hexagonal Sc2GeTe (P63/mmc); r2SCAN; density of states at the Fermi level: 0.15 per eV per atom